First-principles data

compound; symmetry; case; method; remark; result
CdSnP₂(100) [I4̄2d] on a ZnSnAs₂(100) [I4̄2d] substrate, fit 2; -; -; r2SCAN+rVV10 with HSE06 band edges; not checked against measurements; "valence offset (film less substrate) -0.46 eV; conduction offset (film less substrate) 0.10 eV"
tetragonal Y₂ScPd; P4/mmm; -; r2SCAN; -; "spin wave stiffness 576 meV Å²; exchange stiffness 4.3 pJ/m"
monoclinic HgCd₅O₆; C2/m; -; r2SCAN; -; "rms displacement at 298 K (Hg, a) 0.084 Å; rms displacement at 298 K (Hg, b) 0.082 Å; rms displacement at 298 K (Hg, c) 0.085 Å; rms displacement at 298 K (Cd, a) 0.082 Å; rms displacement at 298 K (Cd, b) 0.080 Å; rms displacement at 298 K (Cd, c) 0.082 Å"
orthorhombic Cu₂Au₂Si; Fmm2; gold-197 Mössbauer spectra; r2SCAN; -; "quadrupole splitting (Au) 1.37 mm/s; field gradient Vzz (Au) 12.6 ×10²¹ V/m²; field gradient's asymmetry (Au) 0.38"
orthorhombic Ba₂TeSe₃; Immm; -; HSE06 + spin-orbit coupling; -; undoped Seebeck coefficient (b, 300 K) -1 μV/K
orthorhombic BiMg₂O₂(PO₄); Pnma; vanadium-on-Mg substitution, direct coordinates 0.41 0.25 0.8, Wyckoff symbol 4c; r2SCAN with HSE06 band edges; -; "zero phonon line (electron capture at charge +2) 2.91 eV; relaxation energy (electron capture at charge +2) 1.22 eV; mean phonon energy (electron capture at charge +2) 75 meV; lower bound on the Huang Rhys factor (electron capture at charge +2) 16.3; classical barrier to nonradiative capture (electron capture at charge +2) 0.59 eV; emission peak if radiative (electron capture at charge +2) 1.69 eV"
Y₄C₅(010) [Pbam]/GaN(0001)A [P6₃mc] Schottky contact; -; -; r2SCAN+rVV10 with HSE06 band edges; this method failed a lab check: a barrier's change between two metals on one substrate; "electron barrier 1.23 eV; hole barrier 1.97 eV"
ScIr4B4; P42/nmc; -; r2SCAN; -; "quadrupole coupling size (Ir) 191 MHz; highest NQR line (Ir) 109 MHz; field gradient's asymmetry (B) 0.62"
hexagonal Y₃Mg₃Pt₂Cu; P6̄2m; -; r2SCAN; -; lowest plasmon 12.18 eV
hexagonal SrGa₁₂O₁₉; P6₃/mmc; CB electrons; HSE06; -; "Seebeck coefficient at 300 K (doping 1e+18 per cm³) -334 μV/K; Seebeck coefficient at 300 K (doping 1e+19 per cm³) -152 μV/K; Seebeck coefficient at 300 K (doping 1e+20 per cm³) -42 μV/K"
titanite-type CaGe₂O₅; C2/c; Ca interstitial (Caᵢ), growth conditions giving the lowest defect formation energy; r2SCAN with HSE06 band edges; further charges may be stable; formation energy with Fermi level at valence band top (charge +2) -1.29 eV
Immm Na2PtO2(001) on Im-3 IrSb3(110); -; -; r2SCAN+rVV10 with HSE06 band edges; -; "valence offset (film less substrate) -1.10 eV; conduction offset (film less substrate) 1.23 eV"
Pbcm CaNb2O4(100) on Pa-3 PtAs2(100); -; -; r2SCAN+rVV10 with HSE06 band edges; -; valence offset (film less substrate) 0.03 eV
BaPtCuIn5; Imm2; -; r2SCAN; -; "field gradient Vzz (Pt) -0.63 ×10²¹ V/m²; field gradient's asymmetry (Pt) 0.85"
La4GaN2; Cmcm; -; r2SCAN; -; formation energy -1.03 eV/atom
triclinic Ca₂NbVO₆; P1̄; -; r2SCAN + spin-orbit coupling; -; "orbital moments (spins along [−0.73 1 0.05], V) -0.042 μB; orbital moments (spins along [1 0.77 −0.05], V) -0.041 μB"
rhombohedral Pd₃AuAl₄; R3; gold-197 Mössbauer spectra; r2SCAN; -; "quadrupole splitting (Au) -0.22 mm/s; field gradient Vzz (Au) -2.11 ×10²¹ V/m²; field gradient's asymmetry (Au) 0.00"
monoclinic Pb₂PuCl₈; C2/m; -; r2SCAN+rVV10 shifted to the HSE06 gap; -; "refractive index at 589 nm (along b) 2.05; refractive index at 589 nm (at 35° from c) 2.07; refractive index at 589 nm (at 17° from a) 2.22"
tetragonal LaPd₄Pt₂; I4/mmm; -; r2SCAN; -; "field gradient Vzz (Pt) -2.69 ×10²¹ V/m²; field gradient's asymmetry (Pt) 0.00"
monoclinic La₈Ir₂Pt₃; C2/m; iridium-193 Mössbauer spectra; r2SCAN; -; "quadrupole splitting (Ir) 0.90 mm/s; field gradient Vzz (Ir) 5.13 ×10²¹ V/m²; field gradient's asymmetry (Ir) 0.95"
rhombohedral Ti₃Co₄In; R3̄m; -; r2SCAN + spin-orbit coupling; -; "orbital moments (spins along c, In) 0.003 μB; orbital moments (spins along a, In) 0.002 μB"
hexagonal Nb₄AuC₂As; P6̄m2; -; r2SCAN; -; "field gradient Vzz (Au) -32.7 ×10²¹ V/m²; field gradient's asymmetry (Au) 0.00; quadrupole coupling size (Au) 433 MHz; highest NQR line (Au) 216 MHz; field gradient Vzz (C) 0.09 ×10²¹ V/m²"
TaN(112̄0) [P6̄2m]/HoS(100) [Fm3̄m] interface; -; -; r2SCAN+rVV10; -; contact potential 2.74 eV
triclinic Ag₃AuIn₃O₈; P1̄; -; r2SCAN; -; "field gradient Vzz (Au) 5.99 ×10²¹ V/m²; field gradient's asymmetry (Au) 0.58; quadrupole coupling size (Au) 79.2 MHz; highest NQR line (Au) 41.8 MHz"